Simulation summary

compound, symmetry, case, method, remark, result
"TS(W(CO)5 + H2S → WH(SH)(CO)5, gas-phase oxidative addition)", -, singlet reaction channel, ωB97X-D3(BJ), -, magnitude of the imaginary frequency 785 cm-1; total Hirshfeld charge on the first reactant's atoms 0.10 e
2H-aluminum nitride, -, "substitutional tantalum impurity at the aluminum site, charge +1, spin 1/2, about Cs symmetry, nucleus: Al with 4 N at 1.87 to 1.91 Å, 3.03 Å from the atom with the most spin", DD-PBE0 on HSE06 geometries, -, net spin on the atom (in its Voronoi cell) 0.011 electrons
triclinic ordered GeSe0.75S0.25, "P-1, triclinic", "substitutional tantalum impurity at the germanium site, ordered alloy, 2i site coordinated by 1 S and 2 Se, mean distance 2.53 Å", hybrid DFT (HSE06), "spin-orbit coupling matters here, and is left out; less sure for a partly filled d or f shell", transition level above valence band (+2/+1) 0.37 eV; transition level below conduction band (+2/+1) 1.10 eV; transition level above valence band (+1/0) 0.73 eV; transition level below conduction band (+1/0) 0.73 eV; transition level above valence band (0/-1) 1.12 eV; transition level below conduction band (0/-1) 0.35 eV
amorphous oxide of In and Zn in the atomic ratio 2:1, -, "In atom (bonded to 5 O; to 6 O without the defect; 2.74 Å from the defect) at an O vacancy holding one H (charge +1; as H on metal; the missing O was bonded to 4 In and 1 Zn; nearest metals Zn at 2.1 Å, In at 2.3 Å, In at 2.3 Å, In at 2.5 Å and In at 2.7 Å)", DFT (r2SCAN), "such values missed their lab check, which had only other elements; a learned potential made the glass", quadrupole coupling C_Q of ¹¹⁵In 241 MHz; field-gradient asymmetry η 0.23
amorphous oxide of In and Ga in the atomic ratio 3:1, -, "O atom (bonded to 3 In and 1 Ga at 2.10 to 2.21 Å) (the higher in coupling of 2 such), quenched structure 8, no defects", r²SCAN with semicore states, such values missed their lab check; a learned potential made the glass, quadrupole coupling C_Q of ¹⁷O 1.93 MHz
zinc-blende GaAs, F-43m, "interstitial Fe, net spin 4 μB at charge +2 and 3 μB at charge +1, in a metastable form at charge +2", hybrid DFT (HSE06), such values missed their lab check, "relaxation energy (charge +2, from the geometry of charge +1) 0.12 eV; Huang Rhys factor (charge +2, from the geometry of charge +1) 7.2; effective phonon energy (charge +2, along the +2/+1 configuration coordinate) 16 meV; relaxation energy (charge +1, from the geometry of charge +2) 0.13 eV; Huang Rhys factor (charge +1, from the geometry of charge +2) 7.3; effective phonon energy (charge +1, along the +2/+1 configuration coordinate) 16 meV"
PtF6 + BCl3 → PtClF5 + BCl2F (gas-phase ligand exchange), -, -, transition-state theory with Eckart tunneling on PBE0-D3(BJ)//ωB97X-D3(BJ), "not checked against measurements; in ωB97M-V at 300 °C it's limited by collisions, so only an upper bound; overstated, as the saddle lies below the reactants; strong spin-orbit coupling is left out", "log10 of the rate constant in cm³ molecule⁻¹ s⁻¹ (100 °C, high-pressure limit) -9.6; log10 of the rate constant in cm³ molecule⁻¹ s⁻¹ (200 °C, high-pressure limit) -9.7; log10 of the rate constant in cm³ molecule⁻¹ s⁻¹ (300 °C, high-pressure limit) -10.0; log10 of the rate constant in cm³ molecule⁻¹ s⁻¹ (400 °C, high-pressure limit) -10.3"
"N,H-codoped polar orthorhombic HfO2 (Pca2_1) with N on 3.12% and H on 3.12% of the anion sites", -, "crossing pathway (O through the cation planes, via Pbcm), uniform ferroelectric switching in a Hf32O60N2H2 supercell at zero stress", r²SCAN+rVV10, this method missed its lab check; real films switch at far lower fields, intrinsic coercive field from the path's steepest slope (forward) 18.9 MV/cm; intrinsic coercive field from the path's steepest slope (backward) 18.8 MV/cm
1T-hafnium disulphide, -, substitutional silicon impurity at the sulfur site, r²SCAN+rVV10, this charge state isn't settled, Bader charge of the Si atom (defect charge +4) 1.46 e; Bader charge of the Si atom (defect charge +3) 1.29 e; Bader charge of the Si atom (defect charge 0) -0.60 e; Bader charge of the Si atom (defect charge -1) -0.83 e; Bader charge of the Si atom (defect charge -2) -1.05 e
the intermediate in the aqueous oxidation of the Si-Si bond of SiH2-SiH2 in the ring SiH2(SiH2)4 (a cluster model of amorphous silicon) by H2O2, -, "3 further explicit waters, etchant at 1 mol/L, multistep oxidation; at this point: adduct", B3LYP-D4/C-PCM, -, Si-Si distance (bond to the leaving group) 2.357 Å; Si-O distance (new bond) 2.050 Å; angle between the new bond and the bond to the leaving group 87 degrees
GeH4 + CH3CH2OH → GeH3OCH2CH3 + H2 (gas-phase protonolysis), -, -, CCSD(T)//ωB97X-D3(BJ), -, reaction enthalpy at 298 K -14.9 kJ/mol
reaction Mo(CH2CHCH2)Cp(CO)2* → Mo(CH2CHCH2)(CO)2* + (Cp)* on Mo(321) precovered with 10.8 O per nm², -, supercell area of 1.67 nm², rev-vdW-DF2, "this method missed its lab check on clean surfaces' barriers; an adsorbed state may be short-lived; it may split as it lands; the barrier may be far too high, as the path may not begin at the reactant's lowest pose; the layer rearranges into a higher form than its reference, and a lower one may exist; the path may rise further; only an estimate, as no saddle converged", activation barrier from the adsorbed reactant 1.06 eV
charge-neutral 180° DW in monolayer SnS-type GeSe, -, "at +4% strain along the armchair axis with the other axis held, started between two rows, two walls per 10 cells", DFT-LDA, "not checked against measurements; the wall may be at a saddle, and functionals differ widely", wall energy (negative if stripes are preferred) 61.58 meV/Å; wall width (from the steepest gradient between rows) 6.6 Å; peak polar displacement between the walls as a share of the uniform layer's 0.97
amorphous indium gallium zinc oxide with an atomic ratio of In:Ga:Zn = 1:2:1, -, "O atom (neighbours Ga at 1.85 Å (which has 4 O), Ga at 1.92 Å (5 O), In at 2.06 Å (4 O)), quenched sample no. 6, free of defects, convolved with a 1 eV broadening function, energies calibrated on the observed peak of ZnO", r²SCAN with a full core hole, such values missed their lab check; a learned potential made the glass, onset of the O K-edge absorption (where the cross-section reaches 0.25 Mb) 532.62 eV; centroid of the O K-edge absorption (over 528 to 548 eV) 538.80 eV; peak energy of the O K-edge absorption (1st of 3 peaks) 534.6 eV; peak energy of the O K-edge absorption (2nd of 3 peaks) 536.9 eV; peak energy of the O K-edge absorption (3rd of 3 peaks) 540.8 eV
ordered Hf0.5Zr0.5O2, "Pc, monoclinic", "pair made of a substitutional tantalum impurity at the hafnium site and a substitutional aluminum impurity at the zirconium site, chemically ordered alloy, most stable configuration at every charge state", DFT (r2SCAN), the supercell may bias an open shell's anisotropy; not checked against measurements, "lowest principal value of the elastic dipole (positive if it expands the crystal) (charge -1, Fermi level at the valence band top) -13.5 eV; middle principal value of the elastic dipole (positive if it expands the crystal) (charge -1, Fermi level at the valence band top) -7.3 eV; highest principal value of the elastic dipole (positive if it expands the crystal) (charge -1, Fermi level at the valence band top) -0.7 eV"
short-circuited Ru(0001)/Pca2_1-HfO2(001)/Ru(0001) heterostructure, -, "8 cation planes thick, hcp Ru strained to fit the film, abrupt single-domain model, polarization counted from cubic fluorite, polarized from bottom to top, with one O moved from the film's outermost layer into the electrode at the top interface, one per 79 Å², neutral cell, planes counted from the interface that the polarization points away from", r²SCAN+rVV10, not checked against measurements; the electrode is strained by up to 6.4%, defect-induced band shift relative to the Fermi level in cation plane 7 -0.32 eV; defect-induced band shift relative to the Fermi level in cation plane 8 -0.20 eV